First-principles data

double perovskite Sr₂CrNbO₆ / r2SCAN+rVV10 / volume 12.1 Å³ per atom
Co2FeCl7 in C2/m / r2SCAN+U (remark: the magnetic order is undecided) / magnetic moment 0.10 μB per atom
AgH₃SO₅ in P1, no. 1 / r2SCAN / calculated least direct gap 3.50 eV
TmAgP₂Se₆ in P3̄1c, no. 163 / G0W0@r2SCAN (remark: 4f levels left out) / least direct gap by G0W0 from r2SCAN 2.90 eV / excess of the least direct gap over the band gap by G0W0 from r2SCAN 0.11 eV